DFT results

Compound	Space group	System	Method	Volume [Å^3/atom]
rhombohedral NiPt2CoSi2	R3m	+0.75% isotropic strain within the (0001) plane	SCAN+rVV10	13.3